Simulation summary

Gd- and Nb-codoped o-ZrO₂ (Pca2₁), Gd at 12.5% and Nb at 12.5% of the cation sublattice, stress-free, one quasi-random Zr24Gd4Nb4O64 cell, single domain, axis 1 the long one and 3 along the polarization as counted from fluorite | r²SCAN+rVV10 (remark: not checked against measurements) | e33 piezoelectric coefficient: -2.44 C/m² | e31 piezoelectric coefficient: -2.60 C/m² | e32 piezoelectric coefficient: -2.43 C/m² | e15 piezoelectric coefficient: -0.35 C/m² | e24 piezoelectric coefficient: 0.87 C/m²
wurtzite Al0.75Sc0.25N with Gd on 16.7% of the cation sites, stress-free, one quasi-random Al28Sc12Gd8N48 cell, single domain | HSE06 (remark: not checked against measurements) | e33 piezoelectric coefficient: 2.35 C/m² | e31 piezoelectric coefficient: -0.70 C/m² | e15 piezoelectric coefficient: -0.31 C/m² | substrate-clamped piezoelectric coefficient (e31,f): -2.16 C/m²
Mg-doped wurtzite BeO with Mg on 8.33% of cation sites, stress-free, one quasi-random Be44Mg4O48 cell, single domain | r2SCAN (remark: not checked against measurements) | e33 piezoelectric coefficient: 0.67 C/m² | e31 piezoelectric coefficient: -0.28 C/m² | e15 piezoelectric coefficient: -0.08 C/m² | substrate-clamped piezoelectric coefficient (e31,f): -0.45 C/m²
polar orthorhombic HfO₂ (space group 29) with cation-site Er at 6.25% and compensating O vacancies on 1.56% of the O sublattice, (111) film at -2% biaxial strain, one quasi-random Hf30Er2O63 cell, single domain, axis 1 the long one and 3 along the polarization as counted from fluorite | LDA (remark: not checked against measurements) | e33 piezoelectric coefficient: -1.77 C/m² | e31 piezoelectric coefficient: -0.74 C/m² | e32 piezoelectric coefficient: -1.42 C/m² | e15 piezoelectric coefficient: -0.03 C/m² | e24 piezoelectric coefficient: 0.76 C/m²
polar orthorhombic (Pca21) ZrO2 with Ti on 6.25% of the cation sites, (001) film at +2% biaxial strain, one quasi-random Zr30Ti2O64 cell, single domain, axis 1 the long one and 3 along the polarization as counted from fluorite | LDA (remark: not checked against measurements) | e33 piezoelectric coefficient: -2.52 C/m² | e31 piezoelectric coefficient: -3.04 C/m² | e32 piezoelectric coefficient: -2.39 C/m² | e15 piezoelectric coefficient: -0.58 C/m² | e24 piezoelectric coefficient: 0.61 C/m²
polar orthorhombic (Pca21) HfO2 with Y on 3.12% of the cation sites, Sc on 3.12% of the cation sites and compensating vacancies on 1.56% of the O sites, stress-free, one quasi-random Hf30YScO63 cell, single domain, axis 1 the long one and 3 along the polarization as counted from fluorite | PBEsol (remark: not checked against measurements) | e33 piezoelectric coefficient: -1.21 C/m² | e31 piezoelectric coefficient: -1.34 C/m² | e32 piezoelectric coefficient: -1.26 C/m² | e15 piezoelectric coefficient: -0.19 C/m² | e24 piezoelectric coefficient: 0.66 C/m²
Er-doped wurtzite AlN with Er on 50% of cation sites, stress-free, one quasi-random Al24Er24N48 cell, single domain | r2SCAN (remark: not checked against measurements) | e33 piezoelectric coefficient: 2.53 C/m² | e31 piezoelectric coefficient: -0.70 C/m² | e15 piezoelectric coefficient: -0.23 C/m² | substrate-clamped piezoelectric coefficient (e31,f): -2.41 C/m²
Sc-doped wurtzite AlN with Sc on 25% of cation sites, confined to alternate (0001) planes, stress-free, Al36Sc12N48 cell, single domain | HSE06 | e33 piezoelectric coefficient: 1.89 C/m² | e31 piezoelectric coefficient: -0.62 C/m² | e15 piezoelectric coefficient: -0.30 C/m² | substrate-clamped piezoelectric coefficient (e31,f): -1.51 C/m²